Crystal  Space group  Theory  Result
ZrIrZn  Pnma  DFT-r2SCAN  density ρ 11.32 g/cm³; energy relative to competing phases 86 meV atom⁻¹; cohesive energy 5.47 eV atom⁻¹; density of states at the Fermi level 0.47 per eV per atom
GePtSe  Pca21  DFT-r2SCAN  calculated band gap 0.61 eV